Calculated properties

4H-SiC, W$_{\mathrm{i}}$ center, 4H polytype, charge +3, spin 1/2, about Cs symmetry, nucleus: Si with 4 C at 1.77 to 2.04 Å and 1 W at 2.33 Å, 2.33 Å from the atom with the most spin, mean of 2 alike by PBEsol on HSE06 geometries (remark: the isotropic part lacks core polarization) -> isotropic hyperfine interaction with the ²⁹Si nucleus 4.30 MHz, axial spin-dipolar term b of the ²⁹Si A-tensor (A∥ = a$_{iso}$ + 2b) -1.75 MHz
Ni vacancy on Al-terminated D513 Ni2Al3(10-10), ideal cut, lowest-energy termination by r²SCAN + transition-state theory with r²SCAN vibrations (remark: this method missed its lab check on pure metals' adatoms; its lowest form is Al vacancy plus Al on Ni's site; a lower path may exist) -> log10 of the defect diffusivity perpendicular to [010] in cm²/s at 300 °C -24.1, lg(δD) for surface mass transport, δD in cm³/s, T = 100 °C, across [010], stoichiometric crystal -48.1, lg(δD) for surface mass transport, δD in cm³/s, T = 300 °C, across [010], stoichiometric crystal -34.1, lg(δD) for surface mass transport, δD in cm³/s, T = 400 °C, across [010], stoichiometric crystal -30.2
wurtzite ZnO with Mg on 16.7% of the cation sites, stress-free, one quasi-random Zn40Mg8O48 cell, uniform polarization reversal through the layered hexagonal structure by DFT (LDA) (remark: the same calculation in r2SCAN+rVV10 missed its lab check; real films switch at far lower fields) -> forward-switching intrinsic E$_{c}$, from the steepest gradient of the energy–polarization path 16.4 MV/cm, backward intrinsic coercive field (maximum-slope estimate from the switching path) 16.5 MV/cm
the gas-phase dissociation Co(CO)2(NO) → Co(CO)(NO) + CO by ωB97M-V//ωB97X-D3(BJ) (remark: not checked against measurements; unsure, as CCSD(T) disagrees; spin-contaminated) -> dissociation energy at 0 K 1.21 eV
amorphous In-Ga-Zn-O (In:Ga:Zn = 2:1:3), In atom (neighbours O at 2.12, 2.17, 2.18, 2.19, 2.31, 2.31 and 2.52 Å; nearest metal Zn at 2.94 Å), defect-free, quenched sample 1 by HSE06 ΔSCF on r²SCAN geometries (remark: not checked against measurements; a learned potential made the glass) -> E$_{B}$(In 3d) − ⟨E$_{B}$(In 3d, defect-free film)⟩ -0.25 eV
a 5-layer stack of BN in Ab Bc Cb Ba Ac stacking, sites lettered from the bottom, anions in capitals by r²SCAN+rVV10 (remark: not checked against measurements) -> areal binding energy per interlayer interface 21.48 meV/Å^2, electrostatic potential difference (vacuum above minus vacuum below) 364.8 mV, 2D sheet polarization normal to the plane (positive toward the top) 3.230 pC/m
the reaction O2* → 2 O* on Ru(0001) precovered with 1.3 chd per nm², 1.59 nm² cell, chd: 1,3-cyclohexadiene by rev-vdW-DF2 (remark: this method missed its lab check on clean surfaces' barriers; an adsorbed state may be short-lived; the search may have missed a lower arrangement of the layer; the saddle is mainly another motion than the bond's breaking) -> E$_{a}$ from the adsorbed reactant 0.01 eV
dissociation of gaseous Cr(PF$_{3}$) into Cr and PF$_{3}$ by PBE0-D3(BJ)//ωB97X-D3(BJ) (remark: not checked against measurements) -> dissociation energy at 0 K 0.11 eV
AlH2I adsorbed on Al-terminated RuAl(100) by detailed balance with unit sticking on r²SCAN+rVV10//rev-vdW-DF2 (remark: the same calculation in rev-vdW-DF2 missed its lab check on binding energies) -> base-10 logarithm of the desorption rate constant in s⁻¹ at 200 °C -11.9, base-10 logarithm of the desorption rate constant in s⁻¹ at 300 °C -6.7, base-10 logarithm of the desorption rate constant in s⁻¹ at 400 °C -3.1
m-HfO$_{2}$, Pd$_{\mathrm{Hf}}$ center, net spin 0 μB at charge -2 and 1 μB at charge -3 by DFT-HSE06 (remark: the host also self-traps holes; such energies were too low in their lab check) -> E$_{em}$^vert (h⁺ capture, initial q = -3) 3.07 eV, vertical valence-band-to-defect transition energy, initial charge -2 5.72 eV
zincite (ZnO), Cu$_{\mathrm{Zn}}$-V$_{\mathrm{Zn}}$ pair, charge -1, spin 1, about Cs symmetry, nucleus: Cu with 4 O at 1.82 to 1.93 Å, part of the defect and with the most spin by DD-PBE0 on HSE06 geometries (remark: not checked against measurements; rough, as it's sensitive to the k-mesh) -> e²Qq/h for ⁶³Cu 65.2 MHz
clean Co(0001), reaction Ru(C6H6)(chd) → C12H13Ru* + H* (by C-H scission; Ru(C6H6)(chd) = (benzene)(1,3-cyclohexadiene)ruthenium), 0.84 nm² cell, gas at 10 Pa by transition-state theory on rev-vdW-DF2//r²SCAN+rVV10 (remark: this method missed its lab check on sticking probabilities; a higher saddle may lie on the way; crowded by its periodic images) -> log10 of the rate constant of the reverse reaction in s⁻¹ at 250 °C 10.1, log10 of the reaction probability at 250 °C 0.0
gas-phase ion-pair formation e⁻ + MeNO2 → CH2NO2⁺ (rearranged) + H⁻ + e⁻, parent molecule: nitromethane by B2GP-PLYP-D3(BJ)//ωB97X-D3(BJ) (remark: not checked against measurements) -> E$_{th}$ (thermochemical, 0 K) 13.00 eV
pair of neutral C and Au atoms in vacuum, lowest electronic state found, the interaction energy over the bare nuclei's repulsion by scalar-relativistic r²SCAN (remark: not checked against measurements) -> screening function at r = 1.1 Å 0.00413, screening function at r = 1.2 Å 0.00239, screening function at r = 1.3 Å 0.00118, screening function at r = 1.4 Å 0.000353, screening function at r = 1.5 Å -0.000203, screening function at r = 1.6 Å -0.000560
[Pb(C$_{2}$H$_{6}$O$_{7}$P$_{2}$)(H$_{2}$O)$_{3}$](aq), roughly square pyramidal, singlet, ligand bound by 2 phosphoryl O, protonated at alcohol O and phosphoryl O ×2; ligand, in any protonation state: 1-hydroxyethane-1,1-diphosphonate by B3LYP-D4/C-PCM with 12 explicit outer waters -> mean length of the Pb–O bonds to the ligand's phosphoryl donors 2.478 angstrom, average Pb–OH₂ bond length 2.641 angstrom, number of hydrogen bonds donated to outer-sphere water molecules 5, count of accepted hydrogen bonds from outer-sphere water 7
zinc-blende BP, N$_{\mathrm{i}}$ center, charge +1, no free-carrier scattering, 1e20 defects/cm³, 300 K, relaxation-time approximation by HSE06 (partly with r²SCAN force constants) + T-matrix and Boltzmann transport (remark: the same calculation in r2SCAN missed its lab check on dopants that give free carriers; from a small supercell, whose images affect the defect strongly) -> vibrational frequency below which modes carry 50% of the phonon heat flux 3.2 THz, phonon mean free path at 50% cumulative thermal conductivity 830 nm
Si-I, C$_{\mathrm{Si}}$-Zn$_{\mathrm{Si}}$ pair, net spin 1 μB at charge -1 and 0 μB at charge -2 by DFT-HSE06 (remark: the carrier changes its orbital on the way; such barriers missed their lab check, and real ones can be far lower) -> classical electron capture barrier at charge -1 from the configuration coordinate diagram 0.12 eV, electron capture barrier from Marcus theory (initial charge state -1) 0.15 eV, hole capture barrier from Marcus theory (initial charge state -2) 0.40 eV
gas-phase dissociative electron attachment e⁻ + thd → (CH3)3CC(O)CHCO + tBu⁻, parent molecule: the neutral radical of the 2,2,6,6-tetramethyl-3,5-heptanedionato ligand by ωB97M-V//ωB97X-D3(BJ) (remark: not checked against measurements) -> E$_{th}$ (thermochemical, 0 K) 1.01 eV
wet-etch step in which aqueous HF$_{2}$⁻ breaks the Si-O bond of SiF$_{2}$-O in a SiF$_{2}$O(SiH$_{2}$O) ring model of strained SiO$_{2}$, 3 further explicit waters, etchant at 1 mol/L, associative path by DLPNO-CCSD(T)/CBS//B3LYP-D4 plus ωB97M-V/SMD solvation (remark: this method missed its lab check) -> overall free-energy barrier ΔG‡ (25 °C, largest climb from the reactants or any earlier minimum) 44.1 kJ mol⁻¹, log10 of the per-bond transition state theory rate in s⁻¹ at 25 °C in 1 M etchant 5.1
Si–Si bond rupture on H₂O attack in aqueous medium (silicon represented by the cluster Si(SiH$_{3}$)$_{2}$(OH)–SiH$_{3}$), 4 further explicit waters, in pure water, associative path by LC-ωPBE-D3(BJ)/SMD//B3LYP-D4 (remark: this method missed its lab check) -> free energy of the product complex with respect to the isolated reactants at 25 °C -60.9 kJ mol⁻¹
polar orthorhombic Hf$_{0.5}$Zr$_{0.5}$O$_{2}$ with Te substituting for 12.5% of the cations, stress-free, one quasi-random Hf14Zr14Te4O64 cell by r²SCAN+rVV10 -> ECN(O) 3.3, mean bond length at O sites 2.134 angstrom
the gas-phase dissociative ionization e⁻ + IrO(OH)2 → IrO(OH)⁺ + OH + 2 e⁻ by CCSD(T)//ωB97X-D3(BJ) (remark: not checked against measurements) -> E$_{th}$ (thermochemical, 0 K) 12.50 eV
gas-phase reaction Mo(NEtMe)5 → Mo(NEtMe)4 + NEtMe by r²SCAN-D4//PBE0-D3(BJ) (remark: not checked against measurements) -> bond dissociation enthalpy at 298 K 133.6 kJ mol⁻¹
monoclinic (P21/c) ZrO2 with Lu on 12.5% of the cation sites and Nb on 12.5% of the cation sites, stress-free, one quasi-random Zr24Lu4Nb4O64 cell by DFT-r2SCAN (remark: not checked against measurements) -> shortest pseudocubic lattice parameter 5.149 angstrom, middle pseudocubic lattice parameter 5.223 angstrom, longest pseudocubic lattice constant 5.331 angstrom